{"formula": "BiTlNa2IBr5", "sg": "P1", "xc": "vdW-DF-C09", "remark": "doubtful: it includes the strain energy of another functional's geometry", "energy of mixing from Na2TlBiI6 and Na2TlBiBr6 in the R3 structure [meV/atom]": 5.269}